DFT results

| crystal | case | method | magnetic moment enclosed by the atom-centred spheres of the SiF2(OH) at a simulation time of 10.3 fs [μB] | magnetic moment enclosed by the atom-centred spheres of the SiF2(OH) at a simulation time of 20.8 fs [μB] | magnetic moment enclosed by the atom-centred spheres of the SiF2(OH) at a simulation time of 32.06 fs [μB] | magnetic moment enclosed by the atom-centred spheres of the SiF2(OH) at a simulation time of 46.43 fs [μB] | magnetic moment enclosed by the atom-centred spheres of the SiF2(OH) at a simulation time of 65.93 fs [μB] | magnetic moment enclosed by the atom-centred spheres of the SiF2(OH) at a simulation time of 91.43 fs [μB] |
|---|---|---|---|---|---|---|---|---|
| HF-dosed α-cristobalite SiO2(101) (3.7 nm⁻² HF on a surface with 4.9 nm⁻² F) | recoil ejection of SiF2(OH) from the surface, kick along the outward normal to the group SiF2(OH) as a whole, which has 1 Si-O bond to the surface and whose Si lies 1.03 Å below the highest atom, 1.63 nm² cell at 0 K, one trajectory after a recoil of 13.49 eV | r2SCAN molecular dynamics | 0.00 | 0.00 | 0.00 | 0.00 | 0.00 | 0.00 |